Computed values

Formula & Symmetry & Theory & Maximum magnetic moment on an individual atom [μ_B] & Volume magnetization μ0M [T] & FM stabilisation energy against the most favourable competing order [meV per magnetic atom] \\
\hline
orthorhombic MnGeBO5 & Pnma, #62 & r2SCAN+U & 3.31 & 0.00 & -45 \\